Computed values

formula, symmetry, functional, tuned share of exact exchange at short range [%], spread of the Wannier function that it's tuned on [Å²]
germanium diselenide, No. 43, an optimally tuned hybrid (PBE-based), 32.4, 2.16
K2VSbSe2S3, Ama2, an optimally tuned hybrid (PBE-based), 32.3, 2.18
AsPSe3, No. 14, an optimally tuned hybrid (PBE-based), 27.5, 2.64
ScGaTeO6, No. 102, an optimally tuned hybrid (PBE-based), 26.1, 0.90
Lu2GeO5, C2/c, an optimally tuned hybrid (PBE-based), 29.5, 1.19
half-Heusler NbRuSb, No. 216, an optimally tuned hybrid (PBE-based), 3.8, 3.04
ordered Ga0.5Al0.5Sb, No. 115, an optimally tuned hybrid (PBE-based), 27.2, 3.92
KLaCu2Sb2S6, No. 31, an optimally tuned hybrid (PBE-based), 28.0, 2.29
TlAg6Cu6Al11S24, No. 5, an optimally tuned hybrid (PBE-based), 25.2, 5.71
Rb2O2, Immm, an optimally tuned hybrid (PBE-based), 36.0, 1.86
Lu2Zr5O13, No. 119, an optimally tuned hybrid (PBE-based), 28.1, 1.16
Be2GaAl3O8, P21/c, an optimally tuned hybrid (PBE-based), 33.2, 0.87
2H-silver aluminate, -, an optimally tuned hybrid (PBE-based), 32.5, 0.94
Hf3O3N2, Cmc21, an optimally tuned hybrid (PBE-based), 21.1, 1.71
PbSc2Se4, Pnma, an optimally tuned hybrid (PBE-based), 30.6, 3.94
Hg2CdZnS4, No. 3, an optimally tuned hybrid (PBE-based), 34.0, 2.48